When the initial uptake of MoO2Cl2 after the inhibitor (dimethylamino)trimethylsilane (100 Pa; a layer with a one-molecule gap in each cell wherever it stays) on Si(100)-(2×1) with Cl-Si-Si-Cl dimers versus OH-terminated amorphous HfO2 (6.7 groups/nm²) (precursor partial pressure 10 Pa) is calculated with transition-state theory on HSE06-D3(BJ)//r2SCAN+rVV10 (no better than guessing on published processes) (remark: r2SCAN+rVV10 missed its lab check on sticking probabilities; first steps on ideal surfaces, not a film's selectivity; one patch of a glass that a learned potential made; the limits are for a further step that takes 1 s or no time; this approach missed its lab check on selectivity), the lower limit of log10 of the uptake rate on Cl-terminated Si over that on HfO2 (250 °C) is -13.7 and the upper limit of log10 of the uptake rate on Cl-terminated Si over that on HfO2 (250 °C) is -7.4.